First-principles data

Formula & Space group & Case & Functional & Mean density of states in a window of roughly ±0.2 eV centred on E$_F$ [states/eV per atom] & E$_{strain}$ [meV atom⁻¹] & σ$_{uniaxial}$ (tensile > 0) [GPa] \\
\hline
Zr2TiRh3 & Immm & +4.5% uniaxial strain along [001], other dimensions held & DFT (PBEsol) & 0.455 & 24.76 & 10.55 \\